First-principles data

We ran HSE06@PBE on KLaSn2O6 (P4/mmm) and found that its computed Eg is 3.2 eV.

We ran rev-vdW-DF2 on Janus MoSSe (with the lattice vectors of GeSSe) (remark: doubtful) and found that its density of states within about 0.2 eV of the Fermi energy is 0.427 states/eV per atom.

When Mo1 Sb2 (Pnnm) is calculated with r²SCAN, the density of states within about 0.2 eV of the Fermi energy is 0.692 states/eV per atom.

When Cr6 O16 S1 Sr4 (C2) is calculated with PBE+U, the magnetic moment is 0.0 Bohr magnetons per atom.